Simulation summary

Formula	Space group	System	Method	PBEsol+U+V average voltage for complete sodium deintercalation [V]
FeNiNa₂O₄	P1̄	element: Na	PBEsol+U+V (each end's U and V by linear response)	4.05